First-principles data

Task: estimate the DFT (r2SCAN) result for PbMg(CO3)2 (R-3).
Answer: hole effective mass in the ab plane 3.3 m_0 and effective hole mass along the crystallographic c axis 13 m_0

Task: estimate the DFT (r2SCAN) result for Ba3PbO4 (C2/m).
Answer: hole effective mass along [010] 0.61 m_0, effective mass of holes at 6° to the a-axis 0.62 m_0 and hole effective mass m_h* at 6° from the (001) normal 0.84 m_0

Task: estimate the r2SCAN+rVV10 result for CaLa2Se4 (P2/m).
Answer: hole effective mass at 15° from [101] 0.86 m_0, hole effective mass along [010] 1.9 m_0 and hole effective mass at 13° from [10−1] 3.2 m_0

Task: estimate the r2SCAN+U result for TlZnVF6 (Imma).
Answer: effective hole mass along the crystallographic c axis 39 m_0

Q: What does r2SCAN+U give for MgCoSi2O6 orthopyroxene?
A: The effective hole mass parallel to a is 20 m_0 and the effective hole mass along the crystallographic c axis is 22 m_0.

Q: What does r2SCAN+rVV10 give for CsBiS2 (R-3m)?
A: The hole effective mass in the ab plane is 0.90 m_0 and the effective hole mass along the crystallographic c axis is 1.8 m_0.

Task: estimate the r2SCAN+rVV10 result for C6H10NO5P (P-1).
Answer: effective mass of holes at 11° to the a-axis 5.2 m_0, effective hole mass at 14 degrees from the direction perpendicular to the a–c plane 12 m_0 and hole effective mass m_h* at 11° from the (001) normal 18 m_0

Task: estimate the r2SCAN+rVV10 result for CsCeSeS (P-6m2).
Answer: hole effective mass in the ab plane 29 m_0